Simulation summary

Crystal & Case & Method & Remark & Energy of Au in the substitutional position above its ground-state configuration there [eV] & Energy difference between the substitutional Au–vacancy pair on Rh sites and the most stable state of Au there [eV] \\
\hline
Au diffusion along the coincidence interface of Rh(111) with Al-terminated α-Al2O3(0001) & matched at 3:1 surface cells, rotated by 30°, Al2O3 strained by -2.2% and -2.2% & GGA-PBEsol & the same calculation in r2SCAN missed its lab check; an idealized interface; the cell's two interfaces act on each other across the thin layer & 0.00 & 0.88 \\